BiCa4OPt [No. 107], neutral Ca antisite on the Bi site (CaBi), supercell of 35 atoms | DFT (r2SCAN) | average outward movement of the atoms coordinating the defect site: 0.311 Å | greatest distance moved by any host atom: 0.519 Å
BiLa14Mg [No. 123], neutral Mg antisite on the La site (MgLa) (site 5 of 5), 32-atom simulation cell, with respect to the elemental phases | DFT (PBEsol) | formation enthalpy: 0.1 eV
Mn2CoAl [F-43m], Sb substituting for Al, 25% Sb | DFT (PBEsol) (remark: doubtful) | total spin magnetic moment of the cell: 10 μB | largest atomic spin magnetic moment: 2.656 μB
Co3Ge4 [C2/m] | SevenNet-0 (machine-learned potential) | cell volume per atom: 14 Å^3/atom
6R-TaS2 [R3m], Bi substituting for S (site 4 of 4), 1 in 16 | r²SCAN+D3(BJ) | electronic DOS in a window of about ±0.4 eV centered on the Fermi energy: 0.481 states/eV per atom
BeS2Se2Zn3 [No. 35] | PET-MAD-S 1.6 (machine-learned potential) | aggregate shear-wave velocity VS: 2.919 km/s | θD^el: 358.4 K
silicon diselenide [No. 14], Bi substituting for Se (BiSe) (site 2 of 4), 1/16 substitution | TASK | total spin magnetic moment of the cell: 1 μB | largest atomic spin magnetic moment: 0.335 μB
C8Ta5Zr3 [No. 8], neutral Ta vacancy (VTa) (site 2 of 5), 48-atom simulation cell, with respect to the elemental phases | PET-OMat-S (machine-learned potential) | formation enthalpy: 5.3 eV
Hf3NZn3 [No. 227] | vdW-DF-cx | electronic DOS in a window of about ±0.4 eV centered on the Fermi energy: 0.589 states/eV per atom
Ti2InN [P63/mmc], B substituting for N, 1 in 8 | hybrid DFT (HSE06) | electronic DOS in a window of about ±0.4 eV centered on the Fermi energy: 0.384 states/eV per atom
CoNi2Cu3Al6 [Cmmm] | hybrid DFT (HSE06) | electronic DOS in a window of about ±0.4 eV centered on the Fermi energy: 0.191 states/eV per atom | spin polarisation of the electronic states near the Fermi level: -10.79 % | largest atomic spin magnetic moment: 1.352 μB
HfIr2Mg(110) surface [No. 123], film 9.1 angstroms in thickness | DFT (r2SCAN) | surface energy per unit area: 2.1 J/m2
Al4Pt3TiY2 [No. 115], neutral Al antisite on the Pt site (AlPt) (8-fold site), 30-atom simulation cell, with respect to the elemental phases | DFT (r2SCAN) | formation enthalpy: 1.5 eV
Ni3Pt2 [No. 139] | hybrid DFT (HSE06) | magnetic moment: 0.7 μ_B/atom
ordered In0.25Al0.75P [No. 25] | DFT (r2SCAN) | bulk modulus B0: 85 GPa
M'-LuTaO4 [P2/c], Pd substituting for Lu, 1 in 4 | DFT (PBEsol) | total spin magnetic moment of the cell: 1 μB | largest atomic spin magnetic moment: 0.510 μB
AsS2Y3(11-20) surface [No. 164], film 9.8 angstroms in thickness | hybrid DFT (HSE06) | work function φ: 2.8 eV
GaIrLaY(010) surface [No. 38], film 6.2 angstroms in thickness | DFT (r2SCAN) | surface energy per unit area: 1.1 J/m2
Ti3Cu2Ga [P4/mmm], (110) surface, 5.9 Å film | DFT (LDA) | work function φ: 4.1 eV
ordered ZnS0.75Te0.25 [No. 38], P substituting for Te (PTe), 1/4 substitution | r²SCAN+D3(BJ) | substitution energy: 0.7 eV
CoGaY [No. 189] | BLYP (remark: doubtful: it includes the strain energy of another functional's geometry) | formation energy per atom: -0.4 eV per atom
ordered Mg0.5Zn0.5Se(010) surface [No. 26], film 14.2 angstroms in thickness | HSEsol | CBM depth below vacuum: 3.5 eV
Co2WSi2 [I4/mmm] | MACE-MPA-0 (machine-learned potential) | C44: 106.2 GPa | Poisson's ratio νH in the Hill approximation: 0.399 | vL (polycrystal): 5.848 km/s | aggregate shear-wave velocity VS: 2.399 km/s | θD^el: 356.7 K
ordered NaIn0.5Ga0.5S2 [No. 82] | SevenNet-0 (machine-learned potential) (remark: doubtful: it relaxed to a cell whose proportions differ from the given one's by over 8%) | formation energy per atom: -0.9 eV per atom
strontium zinc oxide [No. 152], neutral Sr vacancy (VSr), 36-atom simulation cell, with respect to the elemental phases | DFT (PBEsol) | formation enthalpy: 7.6 eV
antiferroelectric potassium cyanide, S substituting for N (SN), 1/8 substitution | vdW-DF-cx | total spin magnetic moment of the cell: 1 μB | largest atomic spin magnetic moment: 0.334 μB
Al2Ga2Mn3O12Y [No. 12] | DFT (r2SCAN) (remark: not the ground state) | cell volume per atom: 10 Å^3/atom
Sr2AgZn [P4/mmm], neutral Ag interstitial, 32-atom cell, from the pure elements | DFT (PBEsol) | formation enthalpy: 0.7 eV
chalcopyrite cadmium germanium phosphide [No. 122], Si substituting for P (SiP), 6.25% Si-doped | DFT (LDA) | calculated widest band gap in the vicinity of the Fermi level: 0.460 eV | calculated energy separation between the highest filled and lowest empty states: 0.000 eV; vs experimental value: undoped CdGeP2 (chalcopyrite, I-42d): band gap = 1.8 eV (298 K)
BPd3 [No. 182] | DFT (PBEsol) | C33: 250.3 GPa | C44: 61.51 GPa | Poisson's ratio νH in the Hill approximation: 0.381 | vL (polycrystal): 5.070 km/s | aggregate shear-wave velocity VS: 2.221 km/s | θD^el: 317.7 K
ordered GaTa0.5Nb0.5O4 [No. 3] | B3PW91 | calculated band gap Eg: 5.2 eV
Ruddlesden-Popper Fe2O6Sr3(101) surface [No. 139], film 7.5 angstroms in thickness | hybrid DFT (HSE06) (remark: not the ground state; doubtful: this k-mesh is coarse for a metal) | valence band maximum below the vacuum level: 4.6 eV